DFT results

According to HSE, Sc2Al3InN6 (P1, no. 1) (at the lattice parameters of Ga2Al3InN6) has a computed E_gap of 4.17 eV.
According to LDA, Hf6NiGa2 (P-62m, no. 189) (remark: doubtful: it includes the strain energy of another functional's geometry) has a formation energy per atom of -0.40 eV atom⁻¹.
At the HSE level, Pb8S5SeTe2 (P2/m) shows a computed E_gap of 0.66 eV.
At the EAM (force field) level, Ti2Ta5 (R-3m) (+2% uniaxial strain along [11-20]) shows a strain energy per atom of 3.616 meV per atom and a σ (uniaxial, tension positive) of 3.272 GPa.
According to r²SCAN, HfSnPt2S8 (C2/m, no. 12) has an effective mass of electrons of 0.38 m_0.
According to GGA-PBEsol, Ti2Ag5 (R-3m, no. 166) (under an applied pressure of 6 GPa) has an average volume per atom of 15.9 Å³/atom.
According to r²SCAN, Ba4Al (I4/m, no. 87) has an electronic DOS in a window of about ±0.2 eV centered on the Fermi energy of 0.872 states/eV per atom, a VRH shear modulus G of 6.45 GPa, a Hill Young's modulus EH of 16.13 GPa, a C11 of 14.47 GPa, a C12 of 9.05 GPa and a C13 of 5.98 GPa.
At the HSE06+D3(BJ) level, AsSe (F-43m, no. 216) (under an applied pressure of 4.5 GPa) shows an electronic DOS in a window of about ±0.2 eV centered on the Fermi energy of 0.504 states/eV per atom and a mean Fermi speed of 8.932 10⁵ m/s.
At the GGA-PBEsol level, Ba2HfOS3 (Immm, no. 71) (remark: without LO-TO splitting) shows a highest-frequency Γ mode without LO–TO splitting of 396 1/cm.
At the MACE-MPA-0 (machine-learned potential) level, Ga6BAs7 (R3m, no. 160) shows a C44 of 31.22 GPa, a VRH Poisson's ratio of 0.283, an empirical-model Hv of 5.345 GPa, a polycrystalline longitudinal sound velocity of 4.802 km/s, a transverse elastic wave velocity in the polycrystal of 2.643 km/s and a Debye temperature (elastic) of 311.5 K.
At the LDA level, MnPtCu2 (P4/mmm) (remark: without LO-TO splitting) shows a highest-frequency Γ mode without LO–TO splitting of 254 1/cm.
At the r²SCAN level, Sc4In3N7 (I4/mmm, no. 139) shows a unit-cell parameter a of 3.235 angstrom, a c lattice constant of 32.13 angstrom, a theoretical density of 6.146 g/cc, an average nearest-neighbor distance of 2.243 angstrom, a shortest Sc–neighbor distance in the first coordination shell of 2.209 angstrom and a longest center-to-vertex distance in the Sc coordination polyhedron of 2.301 angstrom.